Computed values

Within r²SCAN, the intermetallic MnCu2Zn6 (0 1 0) surface [C2/m] (5.7 Å film) (remark: not the ground state) is found to have a work function Φ of 4.2 eV.
Within HSE, Rb2K2OBr2 [I4/mmm] is found to have a computed largest gap near EF of 2.123 eV and a computed energy gap between occupied and unoccupied states of 2.123 eV.